Simulation summary

K2CdSiTe4 (I-42m), I-42m order with 33% unlike pairs
functional: AM05
remark: doubtful: it includes the strain energy of another functional's geometry
energy relative to the I-42m order with 100% unlike pairs: 69.96 meV/atom